Computed values

Calculations on the initial uptake of bis(ethylcyclopentadienyl)ruthenium after the inhibitor (dimethylamino)trimethylsilane (100 Pa; a layer with a one-molecule gap in each cell wherever it stays, which leaves SiOCH with none) on amorphous WO3 with 4.1 OH per nm² (a model of tungsten's native oxide) versus methylated amorphous SiO2 (a model of SiOCH), with 2.8 Si-CH3 and 1.4 OH per nm² (precursor pressure of 10 Pa) with transition-state theory on r2SCAN+rVV10 (no better than guessing on published processes) (remark: this method missed its lab check on sticking probabilities; first steps on ideal surfaces, not a film's selectivity; one patch of a glass that a learned potential made; the limits are for a further step that takes 1 s or no time; the slab may have a lower form; this approach missed its lab check on selectivity; uptake on SiOCH may be too high; uptake on oxidised W may be too low) yield a lower end of the estimated range of log10 of the oxidised W versus SiOCH uptake-rate ratio at 150 °C of -9.3 and an upper limit of the base-10 logarithm of the uptake rate on oxidised tungsten relative to SiOCH at 150 °C of -5.4.